Calculated properties

| Compound | Space group | System | Functional | Result | expt. |
|---|---|---|---|---|---|
| In2GeSiO7 | Cm, no. 8 | - | DFT (PBEsol) | density 5.351 g/cm³; mean distance to the nearest neighbour 1.763 Å; lattice constant a 6.603 Å; lattice constant b 8.770 Å; lattice constant c 4.848 Å; β of the conventional cell 102.0 ° | - |
| K4PbCS | R3m, no. 160 | - | PBE+D3(BJ) | density 2.769 g/cm³; mean distance to the nearest neighbour 2.808 Å; lattice constant a 5.180 Å; lattice constant c 31.56 Å; mean distance from the S site to its 7 nearest neighbours 3.186 Å | - |
| PbSrZrSnO6 | F-43m, no. 216 | - | DFT (r2SCAN) | density 7.190 g/cm³; mean distance to the nearest neighbour 2.215 Å; lattice constant a 8.218 Å; mean distance from the Pb site to its 12 nearest neighbours 2.905 Å | - |
| B20 CoGe | P213, no. 198 | - | DFT (PBE) | density 8.755 g/cm³; mean distance to the nearest neighbour 2.383 Å; lattice constant a 4.639 Å; mean distance from the Ge site to its 13 nearest neighbours 2.669 Å | a = 4.637 Å (FeSi type (B20)); CoGe (Ni3Sn4 type, C2/m): density 8.24 g/cm³ (pycnometric) |
| CuAl2-type In2Cu | - | - | DFT (PBEsol) | density 8.467 g/cm³; mean distance to the nearest neighbour 2.751 Å; lattice constant a 6.580 Å; lattice constant c 5.312 Å; mean distance from the In site to its 15 nearest neighbours 3.202 Å | - |
| NbRuCo2 | P4/mmm, no. 123 | - | DFT (PBE) | density 10.01 g/cm³; mean distance to the nearest neighbour 2.633 Å; lattice constant a 3.731 Å; lattice constant c 3.717 Å; mean distance from the Nb site to its 12 nearest neighbours 2.635 Å | - |
| Cr3Si-type Ta3Si | - | - | DFT (PBEsol) | density 14.49 g/cm³; mean distance to the nearest neighbour 2.614 Å; lattice constant a 5.077 Å; mean distance from the Ta site to its 14 nearest neighbours 2.950 Å | Ta3Si (PTi3 type, P42/n): density 14.11 g/cm³ |
| ordered Ti0.5Zr0.5C | P4/nmm, no. 129 | - | DFT (PBEsol) | density 5.921 g/cm³; mean distance to the nearest neighbour 2.161 Å; lattice constant a 3.196 Å; lattice constant c 8.958 Å; mean distance from the Ti site to its 6 nearest neighbours 2.224 Å | - |
| B1 CdSe | - | - | DFT (PBEsol) | density 7.160 g/cm³; mean distance to the nearest neighbour 2.810 Å; lattice constant a 5.621 Å; shortest distance from Cd to another atom 2.810 Å | CdSe (P63mc): density 5.66 g/cm³ |
| Sn | Ia-3, no. 206 | - | DFT (PBE) | density 5.971 g/cm³; mean distance to the nearest neighbour 2.876 Å; lattice constant a 8.083 Å; mean distance from the Sn site to its 4 nearest neighbours 2.896 Å | Sn (β (white), I41/amd): density 7.31 g/cm³ (293 K) |
| tetragonal rutile SnO2 | - | - | DFT (PBEsol) | density 6.814 g/cm³; mean distance to the nearest neighbour 2.069 Å; lattice constant a 4.775 Å; lattice constant c 3.221 Å; shortest distance from Sn to another atom 2.069 Å | density 6.99 g/cm³ (cassiterite, gem-quality mineral), a = 4.737, c = 3.186 Å (rutile, low temperature) |
| Li2CaMgAsPO8 | P3, no. 143 | - | DFT (PBEsol) | density 3.405 g/cm³; mean distance to the nearest neighbour 1.759 Å; lattice constant a 5.050 Å; lattice constant c 6.893 Å; mean distance from the Ca site to its 12 nearest neighbours 2.787 Å | - |
| Nb2WO6 | P42/mnm | - | DFT (r2SCAN) | density 7.437 g/cm³; mean distance to the nearest neighbour 2.004 Å; lattice constant a 4.939 Å; lattice constant c 8.525 Å; mean distance from the W site to its 6 nearest neighbours 2.027 Å | - |
| B1 AgCl | - | P21/m before relaxation | DFT (r2SCAN) | density 5.584 g/cm³; mean distance to the nearest neighbour 2.772 Å; lattice constant a 5.545 Å; shortest distance from Ag to another atom 2.772 Å | density 5.5 g/cm³ (cerargyrite, specific gravity, rounded), a = 5.55 Å (cubic) |
| HfSi3O8 | Cmmm, no. 65 | - | DFT (PBEsol) | density 6.028 g/cm³; mean distance to the nearest neighbour 1.813 Å; lattice constant a 6.032 Å; lattice constant b 6.270 Å; lattice constant c 5.693 Å; mean distance from the Si site to its 6 nearest neighbours 1.818 Å | - |
| MoNi2Sn | Fm-3m, no. 225 | biaxially strained by +0.5% in the (001) plane | DFT (PBEsol) | density 9.957 g/cm³; mean distance to the nearest neighbour 2.620 Å; shortest distance from Ni to its first shell of neighbours 2.620 Å; longest distance from Ni to its first shell of neighbours 2.620 Å; strain normal to the (001) plane -1.079 % | - |